DFT results

[DFT-HSE06] 4H-SiC (space group P63mc), Ag_{i}, 4H polytype, charge 0, spin 1/2, about Cs symmetry, nucleus: Si with 3 C at 1.79 to 1.96 Å, 1 Ag at 2.15 Å and 3 Si at 2.44 to 2.55 Å, with the most spin (remark: this charge is never the stable one; the isotropic part lacks core polarization): ²⁹Si a_iso = -397 MHz, A_dip(²⁹Si) (A∥ = A_iso + 2A_dip) = -45.9 MHz
[DD-PBE0 on HSE06 geometries] diamond cubic Si, Se_{Si}–F_{i} center, charge 0, spin 1/2, about Cs symmetry, nucleus: Si with 4 Si at 2.34 to 2.36 Å, 5.79 Å from the atom with the most spin, mean of 2 alike (remark: probably depends on the cell's size; sensitive to the k-mesh; the isotropic part lacks core polarization): ²⁹Si a_iso = -15.6 MHz, A_dip(²⁹Si) (A∥ = A_iso + 2A_dip) = -0.21 MHz